At the PET-OMat-S (machine-learned potential) level, AuIn3As2Te2 (space group P-4m2) (under 2 GPa) (remark: without LO-TO splitting) shows a top optical phonon of 210 cm⁻¹.
According to PBEsol, B1 barium monotelluride ((001) biaxial strain, ε = +1.5%) (remark: without LO-TO splitting) has a top optical phonon of 101 cm⁻¹.
At the PBEsol level, CeAgGe (space group P63mc) (remark: without LO-TO splitting) shows a top optical phonon of 197 cm⁻¹.
According to PBEsol, SbGaPAs (space group R3m) (remark: without LO-TO splitting) has a top optical phonon of 365 cm⁻¹.
According to r²SCAN, SrCo2Ge2 (space group I4/mmm) (remark: without LO-TO splitting) has a top optical phonon of 298 cm⁻¹.
At the MACE-MPA-0 (machine-learned potential) level, A15 Nb3Ir (+1% biaxial strain parallel to (001), zero out-of-plane strain) (remark: without LO-TO splitting) shows a top optical phonon of 228 cm⁻¹.
According to PET-OMAD-S (machine-learned potential), YPdZn (space group Cmcm) (remark: without LO-TO splitting) has a top optical phonon of 184 cm⁻¹.
According to PET-OMat-S (machine-learned potential), LaAuGa6 (space group P4/mmm) (+2% biaxial strain in the (100) plane, other dimensions held) (remark: without LO-TO splitting) has a top optical phonon of 226 cm⁻¹.
According to r²SCAN, Pb5SiC2 (space group R3m) (remark: without LO-TO splitting) has a top optical phonon of 490 cm⁻¹.
At the PET-MAD-S 1.6 (machine-learned potential) level, SrCaAl (space group P4/nmm) (remark: without LO-TO splitting) shows a top optical phonon of 250 cm⁻¹.
At the r²SCAN level, Sr3Mg2Cu2As4 (space group P-3m1) (remark: without LO-TO splitting) shows a top optical phonon of 290 cm⁻¹.
According to PBEsol, Sr4PBiO (space group I4mm) (remark: without LO-TO splitting) has a top optical phonon of 317 cm⁻¹.
At the r²SCAN level, Nb2VMn3 (space group P4/mmm) (+2% biaxial strain in the (110) plane) (remark: without LO-TO splitting) shows a top optical phonon of 329 cm⁻¹.
According to PET-OMAD-S (machine-learned potential), AlGa3S6 (space group P1) (remark: without LO-TO splitting) has a top optical phonon of 485 cm⁻¹.
According to HSE06, CoCuAl2 (space group Fm-3m) (remark: without LO-TO splitting) has a top optical phonon of 329 cm⁻¹.
At the PBEsol level, CrNi2 (space group Cmcm) (on the lattice of WNi2) (remark: without LO-TO splitting) shows a top optical phonon of 225 cm⁻¹.
At the PBEsol level, L12 TaRh3 (space group Pm-3m) (+6.75% shear strain between [110] and [001]) (remark: without LO-TO splitting) shows a top optical phonon of 266 cm⁻¹.
At the PBEsol level, Zn3HgW2O8 (space group P1) (+2.4% [001] uniaxial strain, lateral dimensions fixed) (remark: without LO-TO splitting) shows a top optical phonon of 881 cm⁻¹.
At the HSE06 level, NbAl5 (space group Amm2) (remark: without LO-TO splitting) shows a top optical phonon of 327 cm⁻¹.
According to PBEsol, Mg2CdO3 (space group P-3m1) ((10-10) biaxial strain, ε = -0.8%) (remark: without LO-TO splitting) has a top optical phonon of 586 cm⁻¹.
According to HSE06, Ge5Si3 (space group Cm) (remark: without LO-TO splitting) has a top optical phonon of 416 cm⁻¹.
According to GFN1-xTB (tight binding), Bi4SeTe5 (space group R-3m) (uniaxial strain ε = +1.6% along [1-100]) (remark: without LO-TO splitting) has a top optical phonon of 211 cm⁻¹.
According to r²SCAN, ScMnPt2 (space group I4/mmm) (remark: without LO-TO splitting) has a top optical phonon of 272 cm⁻¹.
At the r²SCAN level, Sr2Au (space group Cmce) (remark: without LO-TO splitting) shows a top optical phonon of 108 cm⁻¹.
At the r²SCAN+D3(BJ) level, rhombohedral Bi2Te3 (space group R-3m) (+3% uniaxial strain along [11-20]) (remark: without LO-TO splitting) shows a top optical phonon of 142 cm⁻¹. As measured, unstrained Bi2Te3 (R-3m) has a highest zone-centre phonon of 134 cm⁻¹ (single crystal, 298 K, A1g Raman mode, bulk, Raman spectroscopy).
At the r²SCAN level, D022 VPd3 (space group I4/mmm) (+2% biaxial strain in the (001) plane, other dimensions held) (remark: without LO-TO splitting) shows a top optical phonon of 195 cm⁻¹.
At the PBEsol level, Y6Zn4InGa (space group C2/m) (remark: without LO-TO splitting) shows a top optical phonon of 180 cm⁻¹.
At the r²SCAN level, Ni5PtB6 (space group Cm) (remark: without LO-TO splitting) shows a top optical phonon of 780 cm⁻¹.
According to MACE-MPA-0 (machine-learned potential), BaPdGe3 (space group I4mm) (under 1 GPa) (remark: without LO-TO splitting) has a top optical phonon of 188 cm⁻¹.
At the PBEsol level, Ca3YLu2Ni6 (space group Cmmm) (remark: without LO-TO splitting) shows a top optical phonon of 214 cm⁻¹.
At the r²SCAN level, pyrite-type TiO2 (space group Pa-3) (remark: without LO-TO splitting) shows a top optical phonon of 686 cm⁻¹. Experimentally, TiO2 (rutile, P42/mnm) has a highest zone-centre phonon of 826 cm⁻¹ (single crystal, B2g mode).
According to HSE12s, LuIn2Al (space group P4/mmm) (remark: without LO-TO splitting) has a top optical phonon of 213 cm⁻¹.